Calculated properties

compound & symmetry & system & method & remark & result \\
\hline
MnZnF2Cl2 & Cmmm & (100) surface, 10.2 Å film & DFT-PBEsol & - & net magnetization 0.83 μB/atom \\
Fe-Co compound FeCo₄ & C2/m, monoclinic & (100) facet, film 7.1 angstroms in thickness & DFT-PBE & - & WF 4.20 eV \\
In₂Ga₃PAs₄(112̄0) slab & R3m, rhombohedral & film 8.2 angstroms in thickness & HSE06+D3(BJ) & - & calculated E_g 1.77 eV \\
tungsten molybdenum sulfide (WMoS₄) & - & Se_{S} (next to 1 Mo and 2 W) in a sheet, 1 out of 24 & DFT-PBEsol & doubtful & conduction band minimum below the vacuum level 3.99 eV \\
Re3N & P-6m2 & - & DFT-PBEsol & - & formation enthalpy -0.14 eV/atom \\
AlB₃N₄ & Pm, monoclinic & V_{Al}⁰, supercell of 32 atoms & rev-vdW-DF2 & doubtful: the moment doesn't fit the electron count, so bands are partly filled on this k-mesh & total magnetic moment per cell 0.742 μ_B; highest spin moment of any atom 0.077 μ_B \\
palladium nickel silicide (Pd₄Ni₂Si₃) & Amm2, orthorhombic & - & DFT-PBEsol & - & K_0 207 GPa \\
Al₂SbP & P4̄m2, tetragonal & - & PW91 & - & V/N 25.1 Å³/atom \\
HCdOCl(112̄0) slab & P6₃mc, hexagonal & film 3.7 angstroms in thickness & DFT (LDA) & - & conduction band minimum below the vacuum level 4.43 eV \\
cesium lithium indium chloride (Cs₂LiInCl₄) & P4mm, tetragonal & Se_{Cl} (next to 1 Li), 1 out of 16 & DFT-PBEsol & - & lattice constant a 4.898 Å; unit-cell edge length c 11.41 Å; average distance from the dopant site to its nearest neighbor 2.553 Å; per-atom volume change ΔV/V_0 0.416 % \\
alpha-calcium hydride & - & - & HSE06@PBE & - & calculated E_g 4.18 eV \\
rhenium tungsten oxide (ReW₂O₉) & P3̄m1, trigonal & - & MACE-MPA-0 (machine-learned potential) & - & K_0 204 GPa \\
Ge₂Al₂S₅ & P3̄m1, trigonal & - & rev-vdW-DF2 & doubtful & density of states N(E) averaged over approximately E_F ± 0.2 eV 0.034 states/eV per atom \\
Pb-Bi compound PbBi & Fm3̄m, cubic & - & DFT-PBEsol & - & formation enthalpy 0.10 eV/atom \\
strontium zirconate & Pnma, orthorhombic & - & DFT-HSE06 & - & calculated E_g 5.20 eV \\
In3Ga2AlN6 & Cm & neutral Ga vacancy (site 2 of 2), 36-atom cell, from the pure elements & SevenNet-l3i5 (machine-learned potential) & - & formation energy E_f 7.00 eV \\